According to r2SCAN+rVV10 shifted to the HSE06 gap, C₅H₅BBrNO₂ [P2₁/c, #14] has a 589 nm refractive index along an indicatrix axis inclined at 7° to a of 1.65, a refractive index approximately perpendicular to (001) at a wavelength of 589 nm of 1.87 and a refractive index n_b at 589 nm of 1.93. At the r2SCAN+U level, MgFeCrO₄ [Imma, #74] shows a zz component of the Mg electric-field-gradient tensor in its principal axis system of 0.086 ×10²¹ V/m², an EFG asymmetry parameter η at the Mg site of 0.20, a Mg quadrupolar coupling constant C_Q (absolute value) of 0.414 MHz, a Mg NQR frequency ν_NQR (highest line) of 0.123 MHz, a zz component of the Fe electric-field-gradient tensor in its principal axis system of -1.59 ×10²¹ V/m² and an EFG asymmetry parameter η at the Fe site of 0.82. According to r2SCAN, Nb₃WIr₄ [Pmmm, #47] has a calculated bandgap of 0.00 eV. According to r2SCAN, Sr₂CuSn₃ [Fmmm, #69] has a stiffness coefficient c11 of 109 GPa, a stiffness coefficient c12 of 14.2 GPa, a stiffness coefficient c13 of 42.8 GPa, a stiffness coefficient c22 of 64.1 GPa, a stiffness coefficient c23 of 12.4 GPa and a stiffness coefficient c33 of 116 GPa. According to r2SCAN, Ti₈PdSn₂ [C2/m, #12] has a stiffness coefficient c46 of 11.5 GPa. At the r2SCAN+rVV10 level, C₉H₁₃EuN₄O₉ [P1̄, #2] shows a d_NN(Eu–O) of 2.33 Å. At the r2SCAN level, Ti₂GeC [R3̄m, #166] shows an unscreened free-carrier plasma energy ħω_p of 4.58 eV, a lowest principal unscreened plasma frequency of 3.75 eV, a lowest plasmon energy of 17.02 eV, a solar absorptance α_s (opaque) of 46 %, a visible light transmittance of a 10 nm film of 23 % and a width of the photon-energy range with hyperbolic dispersion of 0.00 eV. According to r2SCAN, NbCoRu₂ [Amm2, #38] has an avg. Bader vol. (Nb) of 12.4 Å³, an avg. Bader vol. (Co) of 12.1 Å³ and an avg. Bader vol. (Ru) of 15.6 Å³. At the r2SCAN+rVV10 level, CuAlCOCl₄ [P1̄, #2] shows a stiffness coefficient c44 of 6.8 GPa, a stiffness coefficient c55 of 2.1 GPa, a stiffness coefficient c66 of 3.6 GPa, a stiffness coefficient c14 of -1.2 GPa, a stiffness coefficient c15 of 0.5 GPa and a stiffness coefficient c16 of -0.3 GPa. At the r2SCAN level, GaSn [Cmcm] shows a mean atomic volume of 23.2 Å³/atom. According to r2SCAN, Ca₃Cu₂Sn₄ [C2/m, #12] has a mean atomic volume of 24.4 Å³/atom. According to r2SCAN, Ag₄Au₃Ge [Immm, #71] has an avg. Bader vol. (Ag) of 16.5 Å³, an avg. Bader vol. (Au) of 19.4 Å³ and an avg. Bader vol. (Ge) of 16.4 Å³.